Q: What does RPBE give for Mn at the coincidence interface of Rh(111) with β-Si3N4(0001) (one solute atom per 1.56 nm², matched at 25:3 surface cells, rotated by 30°, Si3N4 strained by 2% and 2%) (remark: not checked against measurements; an idealized interface, with no sites tried inside the Si3N4)?
A: The minimum segregation energy over all sites, relative to a substitutional site in bulk Rh (negative if bound) is -0.25 eV.